Computed values

| formula | space group | case | theory | remark | defect formation enthalpy ΔHf [eV] |
|---|---|---|---|---|---|
| intermetallic La3NiAl5 | P31m, #157 | V_{Al}⁰ defect (6-fold site), 27-atom host supercell, chemical potentials taken from the elemental phases | r2SCAN+rVV10 | - | 1.85 |
| ordered In0.875Al0.125P0.5As0.5 | Pm, #6 | Al_{P}⁰ defect (site 3 of 4), 32-atom host supercell, chemical potentials taken from the elemental phases | DFT (LDA) | doubtful: it includes the strain energy of another functional's geometry | 1.91 |
| silver manganese indium telluride AgMnInTe3 | P1, #1 | V_{Ag}⁰ defect, 36-atom host supercell, chemical potentials taken from the elemental phases | DFT-PBEsol | - | 0.62 |
| Nb2WSi3C6 | P3m1, #156 | V_{C}⁰ defect (site 5 of 6), 48-atom host supercell, chemical potentials taken from the elemental phases | hybrid DFT (HSE06) | doubtful: it includes the strain energy of another functional's geometry | 0.97 |
| Nb5SiAs2 | C2/c, #15 | H_{i}⁰ defect, 32-atom host supercell, chemical potentials taken from the elemental phases | SOGGA | doubtful: it includes the strain energy of another functional's geometry | -0.14 |
| lanthanum palladium manganese germanide LaPdMnGe2 | I-4m2, #119 | Pd_{i}⁰ defect, 25-atom host supercell, chemical potentials taken from the elemental phases | MACE-MPA-0 (machine-learned potential) | - | 1.74 |
| B8PAs6Sb | Cm | neutral B vacancy (site 4 of 8), 32-atom cell, from the pure elements | DFT-PBEsol | - | 1.19 |
| intermetallic NiAl5 | I4/mcm, #140 | Al_{Ni}⁰ defect, 48-atom supercell, Ni-rich conditions | DFT (r2SCAN) | doubtful | 3.24 |
| ordered ZnS0.125Te0.875 | R3m, #160 | V_{Te}⁰ defect (site 6 of 7), 48-atom host supercell, chemical potentials taken from the elemental phases | PET-OMAD-S (machine-learned potential) | doubtful: the cells may differ in a second way, such as a distortion that only some of them made, so their differences needn't come from the stated change | 2.91 |
| Mg2TaPd9 | P4/mmm | neutral Pd vacancy (site 1 of 4), 24-atom cell, from the pure elements | r2SCAN+SOC | doubtful: it includes the strain energy of another functional's geometry | 1.86 |
| elpasolite Cs2NaSbCl6 | - | V_{Cs}⁰ defect, 30-atom host supercell, chemical potentials taken from the elemental phases | DFT (r2SCAN) | - | 4.96 |
| Pt5InBi | P4/mmm | neutral Pt vacancy (10-fold site), 28-atom cell, from the pure elements | r2SCAN+SOC | doubtful: it includes the strain energy of another functional's geometry | 0.57 |